a-Ga-Zn-O (cation ratio Ga:Zn = 5:1), O atom (bonded to 2 Ga and 1 Zn; 1.60 Å from the defect) at interstitial H (charge +1; as a hydroxyl; nearest metals Ga at 2.4 Å, Ga at 2.5 Å, Ga at 2.5 Å, Zn at 3.0 Å and Ga at 3.1 Å); HSE06 on r2SCAN geometries (remark: such values missed their lab check; a learned potential made the glass); ¹⁷O quadrupole coupling constant (C_Q): 2.67 MHz